DFT results

a clean Σ9(114) boundary in iridium was studied in PET-MAD (a learned potential), where its γ_GB equals 1.49 J m-2 and its GB expansion e_GB equals 0.258 angstrom.

the Σ = 11 (113) boundary in rhodium was studied in r2SCAN meta-GGA, where its γ_GB equals 0.501 J m-2, its GB expansion e_GB equals 0.121 angstrom and its specific resistance equals 0.1914 fΩ m².

a Σ13(320) molybdenum grain boundary was studied in PET-MAD (a learned potential), where its γ_GB equals 1.68 J m-2 and its GB expansion e_GB equals 0.151 angstrom.

Within PET-MAD (a learned potential), the second configuration of the Cu Σ5(310) GB is found to have a γ_GB of 1.28 J m-2 and a GB expansion e_GB of 0.269 angstrom.

a (11-24) grain boundary in Ru, second form was studied in PET-MAD (a learned potential, grain ang: 19, relaxed ang: 14), where its γ_GB equals 1.78 J m-2 and its GB expansion e_GB equals 0.232 angstrom.